Crystal & Symmetry & System & Method & Remark & Result \\
\hline
amorphous indium zinc oxide with an atomic In:Zn ratio of 1:3 & - & Zn atom (bonded to 4 O and 1 H; to 4 O without the defect; 1.83 Å from the defect) at interstitial H (charge -1; as H on metal; nearest metals Zn at 1.5 Å, Zn at 1.8 Å, Zn at 2.1 Å, Zn at 2.7 Å and Zn at 3.1 Å) & HSE06 on r²SCAN geometries & such values missed their lab check; a learned potential made the glass; usually not the lowest form at this charge & quadrupole coupling C_Q of ⁶⁷Zn -18.9 MHz \\
monoclinic HfO2 & P21/c & Ba on Hf's site next to interstitial Cu, charge 0, spin 1/2, about C1 symmetry & hybrid DFT (HSE06) & - & net spin on all the Ba atoms 0.00 electrons; net spin on all the Cu atoms 0.63 electrons; net spin on all the Hf atoms -0.01 electrons; net spin on all the O atoms 0.38 electrons \\
reaction of Al(C2H5)2Cl with HCl to form Al(C2H5)Cl2 and C2H6 in the gas phase & - & - & transition-state theory with Eckart tunneling on ωB97M-V//ωB97X-D3(BJ) & this method missed its lab check on rates & log10 of the reaction probability per collision (100 °C, high-pressure limit) -4.7; log10 of the reaction probability per collision (200 °C, high-pressure limit) -4.6; log10 of the reaction probability per collision (300 °C, high-pressure limit) -4.4; log10 of the reaction probability per collision (400 °C, high-pressure limit) -4.3 \\
Ir 3-mer on clean Ge(100) reconstructed p(2×2) with buckled dimers & - & minimum-energy geometry found, adsorbate–surface reaction allowed & rev-vdW-DF2 & the same calculation in r2SCAN+rVV10 missed its lab check; may include a change of the surface itself; an atom lies within the surface; the lowest form lies wholly beneath the top layer; it reacts with the surface, and a lower structure may well be missing & binding energy per atom against isolated adatoms (positive if bound) 0.36 eV \\
cubic GaP & - & Zn-Zn pair (Zn_Ga–Zn_Ga), charge state -1, total spin 1/2, approximate point group C2v & r²SCAN on HSE06 geometries & probably depends on the cell's size & net spin on all the Ga atoms 0.07 electrons; net spin on all the P atoms 0.87 electrons; net spin on all the Zn atoms 0.06 electrons \\
4H-SiC & - & complex of a F substitutional on C and a vanadium substitutional on Si, 4H polytype, charge -1, spin 3/2, on the hexagonal site of Si and the quasi-cubic site of C, about Cs symmetry, nucleus: Si with 4 C at 1.84 to 1.91 Å, 3.17 Å from the atom with the most spin, mean of 2 alike & DD-PBE0 on HSE06 geometries & the isotropic part lacks core polarization & isotropic ²⁹Si hyperfine coupling a -8.64 MHz; axial ²⁹Si hyperfine coupling b (A∥ = a + 2b) -0.70 MHz \\
unsupported w-ZnO(10-10) film (P6_3mc, 6 cation layers) & - & 2×1 surface cell, unpassivated surfaces, 1 In_Zn and 1 N_O co-doping per 34 Å² supercell, dopants in the first (outermost) cation layer & r²SCAN+rVV10 & not checked against measurements & solution energy (taking up bixbyite In2O3 and NH3 and giving off wurtzite ZnO and H2O) 1.684 eV per In; change on doping in the vacuum-level step (face near the dopants minus far face) -0.07 eV \\
Nb & Im-3m & Ti-O pair (Ti on Nb's site and interstitial O), 108-site supercell, 3.69 Å apart, sharing 2 host neighbours, O beside 6 Nb & DFT (r2SCAN) & not checked against measurements & binding energy (positive if they attract) 0.002 eV \\